Compound; Symmetry; Case; Theory; Remark; Result
CaCl₃Li; R3c; strontium-on-calcium substitution, sublattice concentration 1/6; HSE; -; "unit cell dimension a 6.737 Å; c-axis lattice parameter 18.39 Å; ⟨d⟩ from the doped site to its 6 NNs 2.883 Å; change in average atomic volume 1.655 %"
Ti2NiAu; P4mm; -; GGA-PBEsol; -; θD from elastic constants 350.1 K
MnNi6Sb; P-6m2; Pd substituting for Ni (site 2 of 2), 1 in 18; PET-OMat-S (machine-learned potential); not the ground state; substitution energy E_sub 0.00 eV
fluorite-type In₂Pt(311) surface; -; 9.6 Å thin film; r²SCAN; -; E_surf 1.20 J m⁻²
CdAl4AsP3S; Pm; -; r²SCAN; -; "average distance from P to its 4 nearest neighbors 2.390 Å; average distance from As to its 4 nearest neighbors 2.450 Å"
cubic Rb3Bi; Fm-3m; (110) surface, 6.3 Å film; SevenNet-0 (machine-learned potential); -; E_surf 0.00 J m⁻²
AgF₅MgZn; Cmc2₁; -; PET-MAD-S 1.6 (machine-learned potential); -; ΔEf -2.69 eV atom⁻¹
Al₅Co₂NiRu₂; R3̄m; -; SevenNet-l3i5 (machine-learned potential); -; ΔEf -0.69 eV atom⁻¹
C₈Ta₅Zr₃; Cm; neutral zirconium antisite on the tantalum site (site 3 of 5), 48-atom supercell; rMS-RPBEl; -; density of states within about 0.4 eV of the Fermi energy 0.264 states/eV per atom
BIn₂Sb₃; I4̄m2; -; SevenNet-l3i5 (machine-learned potential); -; "Hill shear modulus 12.27 GPa; VRH Young's modulus 33.82 GPa; elastic tensor component C11 64.10 GPa; elastic tensor component C12 30.29 GPa; elastic tensor component C13 40.85 GPa; elastic tensor component C33 66.36 GPa"
Sc₃Se₂Si(010) surface; C2/c; 5.7 Å thin film; TM; -; work function 3.89 eV
AlCa₂CuZn₂; Cmcm; -; r²SCAN; -; atomic volume 19.2 Å³/atom